Calculations on lead at the indium position in a sheet of ordered In₀.₅Ga₀.₅Se (1/9 substitution) with vdW-DF-C09 (remark: doubtful: it includes the strain energy of another functional's geometry) yield a substitution energy of 1.42 eV.
With PBEsol+D3, we obtain for Sb substituting for S (next to 2 Cd and 2 Hg) in Cd2HgS3 (space group Cm) (1 in 15) (remark: doubtful: it includes the strain energy of another functional's geometry) a substitution energy of 2.63 eV.
Calculations on phosphorus at the sulfur position (site 2 of 2) in rhombohedral ordered PbS₀.₇₅Se₀.₂₅ (space group R-3m) (1/12 substitution) with GGA-PBE yield a substitution energy of 1.78 eV.
Calculations on phosphorus at the carbon position (site 2 of 3) in 6H-SiC (1/24 substitution) with GGA-PBEsol (remark: doubtful: it includes the strain energy of another functional's geometry) yield a substitution energy of 2.43 eV.
Calculations on palladium at the iridium position in hexagonal ThIr₃B₂ (space group P6/mmm) (1/18 substitution) with r²SCAN yield a substitution energy of 0.59 eV.
With RPBE, we obtain for Zn substituting for In (site 1 of 2) in InGaP2 (space group R3m) (1 in 8) (remark: doubtful: it includes the strain energy of another functional's geometry) a substitution energy of 0.46 eV.
Calculations on arsenic at the silicon position in cubic NiSi₂ (space group Fm-3m) (1/16 substitution) with GGA-PBE yield a substitution energy of 0.75 eV.
Calculations on I substituting for Se in marcasite-type FeSe2 (space group Pnnm) (1 in 16) with GGA-PBE yield a substitution energy of 1.60 eV.
With GGA-PBE, we obtain for selenium at the antimony position in monoclinic ordered AlAs₀.₆Sb₀.₄ (space group C2) (1/6 substitution) (remark: doubtful) a substitution energy of -0.28 eV.
Calculations on Bi substituting for S (site 6 of 8) in NbWMo2S8 (space group P1) (1 in 16) with GGA-PBEsol (remark: doubtful: it includes the strain energy of another functional's geometry) yield a substitution energy of 1.96 eV.
With PW91, we obtain for boron at the carbon position in Zr₂CSn MAX phase (1/8 substitution) (remark: doubtful: it includes the strain energy of another functional's geometry) a substitution energy of 0.72 eV.
With MACE-MPA-0 (machine-learned potential), we obtain for zinc at the aluminum position in rhombohedral YAlO₃ (space group R-3c) (1/8 substitution) a substitution energy of 5.71 eV.
With PET-OMat-S (machine-learned potential), we obtain for a substitutional gold impurity in hcp Cu (1/36 substitution) a substitution energy of -0.02 eV.
With GGA-PBEsol, we obtain for sulfur at the bromine position in tetragonal ordered CsCl₀.₅Br₀.₅ (space group P4/mmm) (+1.2% biaxial strain in the (001) plane, 1/8 doping) a substitution energy of 3.24 eV.
Calculations on lead at the indium position in hexagonal LaPd₂In (space group P6₃/mmc) (1/8 substitution) with r2SCAN+rVV10 (remark: doubtful: it includes the strain energy of another functional's geometry) yield a substitution energy of 0.43 eV.
With r²SCAN, we obtain for tantalum at the scandium position (site 2 of 2) in hexagonal Sc₆CdIn (space group P-6m2) (1/18 substitution) a substitution energy of 0.95 eV.
With MACE-MPA-0 (machine-learned potential), we obtain for Ge substituting for Ga in Pt6GaBi (space group P4/mmm) (1 in 4) a substitution energy of 0.70 eV.
Calculations on Br substituting for Te (site 1 of 3) in MoVSeTe3 (space group P3m1) (1 in 12) with rev-vdW-DF2 yield a substitution energy of -0.20 eV.
With GGA-PBEsol, we obtain for Br substituting for Se in Se (space group P3121) (1 in 27) a substitution energy of 0.46 eV.
Calculations on oxygen at the nitrogen position (next to 3 Si) in rhombohedral ordered Ge₁.₅Si₁.₅N₄ (space group R3) (1/16 substitution) with GGA-PBEsol yield a substitution energy of 0.40 eV.
Calculations on zinc at the gallium position (site 2 of 4) in trigonal Ga₄B₂P₅Sb (space group P3m1) (1/16 substitution) with GGA-PBE (remark: doubtful) yield a substitution energy of 0.15 eV.
Calculations on P substituting for Te in rock-salt PbTe (space group Fm-3m) (1 in 16) with revTPSS (remark: doubtful: it includes the strain energy of another functional's geometry) yield a substitution energy of 1.56 eV.
Calculations on Bi substituting for Te in Sb2Se2Te (space group R-3m) (1 in 7) with revPBE+D3(BJ) (remark: doubtful: it includes the strain energy of another functional's geometry) yield a substitution energy of 0.99 eV.
Calculations on Sn substituting for In (site 2 of 2) in InB2N3 (space group P3m1) (1 in 8) with GGA-PBEsol yield a substitution energy of 0.39 eV.
Calculations on Mn substituting for Cu in Cu2O (space group Pn-3m) (1 in 16) with GGA-PBEsol yield a substitution energy of 0.15 eV.
With GGA-PBEsol, we obtain for hydrogen at the oxygen position (site 1 of 3) in orthorhombic Ta₂O₅ (space group Cmmm) (1/20 substitution) a substitution energy of 4.34 eV.
Calculations on sulfur at the selenium position (2-fold site) in hexagonal Ba₃SrH₆N₂Se₁₂ (space group P-6) (1/12 substitution) with r²SCAN yield a substitution energy of -0.26 eV.
With GGA-PBE, we obtain for Si substituting for In in CuPt-ordered InAlP2 (space group R3m) (1 in 7) a substitution energy of 0.79 eV.
Calculations on Ge substituting for Si in TaSi2 (space group P3212) (1 in 18) with GGA-PBE (remark: doubtful: it includes the strain energy of another functional's geometry) yield a substitution energy of 0.59 eV.
Calculations on germanium at the gallium position in rhombohedral PtHg₂GaPb₂ (space group R-3m) (1/4 substitution) with MACE-MPA-0 (machine-learned potential) yield a substitution energy of 0.46 eV.
Calculations on antimony at the selenium position in beta-InSe (1/16 substitution) with PET-OMat-S (machine-learned potential) (remark: doubtful: it includes the strain energy of another functional's geometry) yield a substitution energy of 1.69 eV.
Calculations on sulfur at the iodine position in tetragonal ordered RbBr₀.₅I₀.₅ (space group P4/mmm) (1/8 substitution) with GGA-PBEsol yield a substitution energy of 2.84 eV.